First-principles data

Calculations on O diffusing interstitially in bulk 2H-moly disulfide (charge state 0) with CCSD(T) embedded in RPA+ (remark: The program warned of gap_may_close; this method missed its lab check) yield a migration energy within the (0 0 1) plane of 1.72 eV.
Calculations on Al diffusing interstitially in zinc blende ZnS (charge state +1) with r2SCAN meta-GGA (remark: this method missed its lab check) yield a migration barrier in all three dimensions of 0.95 eV.
Calculations on La diffusing interstitially in ordered zinc blende SiGe [#216] (charge state +3) with r2SCAN meta-GGA (remark: In r2SCAN, at the highest saddle, a mostly empty level lies below the host's valence edge, so the defect may not quite hold this charge there; At the highest saddle the closed shell isn't the lowest electronic state) yield an energy barrier for three-dimensional migration of 1.17 eV.
With RPA+ on r2SCAN's orbitals, we obtain for vanadium diffusing interstitially in monoclinic hafnium(IV) oxide (charge state +2, unpaired electrons: 3) (remark: this method missed its lab check) an energy barrier to migration along [1 0 1] of 2.79 eV.
Calculations on vacancy-mediated O self-diffusion in wurtzite beryllium monoxide (charge state +2) with HSE06 hybrid DFT (remark: not checked against measurements) yield a migration energy for a single jump over the shortest distance (2.68 Å) of 2.24 eV.
With r2SCAN on a learned potential's paths, we obtain for Ni migration by the vacancy mechanism in L12 MnNi3 [Pm-3m] (path: the easiest) a migration barrier of 1.22 eV.
Calculations on vacancy-mediated O self-diffusion in β-gallium sesquioxide (charge state +2) with CCSD(T) embedded in RPA+ (remark: not checked against measurements) yield an E$_{m}$ (third-shortest jump, 2.81 Å) of 2.09 eV.
Calculations on P diffusing interstitially in hexagonal KZnP [#194] (path: the easiest) with HSE06 on a learned potential's paths yield a migration barrier of 1.29 eV.
Calculations on C diffusing interstitially in ordered zinc blende InGaAs$_{2}$ [#115] (charge state +2) with HSE06 hybrid DFT yield a migration barrier within the (0 0 1) plane of 1.05 eV.
Calculations on Mn diffusing interstitially in rhombohedral lithium metatantalate [#161] (charge state +3, unpaired electrons: 4) with HSE06 hybrid DFT yield a migration barrier within the (0 0 1) plane of 1.73 eV.
Calculations on H diffusing interstitially in rutile titanium(IV) oxide [#136] (charge state +1) with r2SCAN meta-GGA (remark: The test that the top is a first-order saddle didn't settle) yield a migration energy (E$_{m}$) parallel to [0 0 1] of 0.69 eV and a 3D migration energy E$_{m}$ (upper bound) of 1.04 eV.
With RPA+ on HSE06's orbitals, we obtain for P diffusing interstitially in zinc blende boron monoarsenide (charge state -1) (remark: HSE06's own value at that k-point differs by 0.33 eV from that with the cell's usual sampling, so the defect's levels disperse or its state differs; this method missed its lab check) a migration barrier in all three dimensions of 1.65 eV.
With r2SCAN on a learned potential's paths, we obtain for Al diffusing interstitially in tetragonal Ga$_{3}$AlP$_{4}$ [#121] (ion charge: 3, path: the easiest) a migration barrier of 1.23 eV.
With RPA+ on r2SCAN's orbitals, we obtain for As migration by the interstitial mechanism in InP (zinc-blende, charge +1) (remark: The lowest form's or the saddle's largest moves, in the smaller cell and then in HSE06, add up to over 0.8 Å, so HSE06's value is less sure; r2SCAN's gap at that k-point is only 0.41 eV in one structure, and the RPA is unsure at small gaps) a migration barrier in all three dimensions of 0.61 eV.
With r2SCAN meta-GGA, we obtain for Au migration by the interstitial mechanism in Ge [Fd-3m] (diamond-cubic, charge +1) an energy barrier for three-dimensional migration of 0.25 eV.
Calculations on vacancy-mediated Gd self-diffusion in cubic Gd$_{2}$O$_{3}$ (gadolinium sesquioxide) [#206] (ion charge: 3, path: the easiest) with HSE06 on a learned potential's paths yield a migration barrier of 2.36 eV.